Compound & Space group & Case & Functional & Result \\
\hline
WRu3 & P63/mmc & (10-13) surface & r²SCAN & surface energy 2.91 J/m² \\
GeSi2 & P-6m2 & - & the study of doping limits (r2SCAN, against HSE06's band edges) & p-type doping limit above the valence-band top -1.74 eV; n-type doping limit below the conduction-band bottom -0.75 eV \\
Nb2Co21C6 & Fm-3m & - & GGA-PBEsol & density 9.19 g/cm³; energy above competing phases 13 meV/atom; states at Fermi level 0.55 per eV per atom \\
CaYO2 & P4/mmm & - & GGA-PBEsol & density 5.00 g/cm³; energy above competing phases 60 meV/atom; states at Fermi level 0.23 per eV per atom \\
Mg3CdTe4 & I-42m & - & DD-r2SCANH with spin-orbit coupling & excess of the least direct gap over the band gap by DD-r2SCANH 0.00 eV \\
TiO2 & I4/mmm & (110) surface, on: cation & r2SCAN+U & adsorption energy of NH3 on a metal or metalloid ion -1.12 eV \\
LiAlNb2Se4Cl3 & R3 & - & optB86b-vdW & volume 23.9 Å³ per atom \\
pyrite-type RhTe2 & - & (210) surface & r2SCAN+rVV10 & work function 4.79 eV \\